Ir2Ni(101) surface (Immm)
functional: the study of adsorption in HSE06 (starting from r2SCAN's structures)
energy of nitrogen adsorption with the Heyd–Scuseria–Ernzerhof (HSE06) functional: -0.27 eV
energy of oxygen adsorption with the Heyd–Scuseria–Ernzerhof (HSE06) functional: 0.77 eV
HSE06 adsorption energy difference ΔE_N* − ΔE_O*: -1.04 eV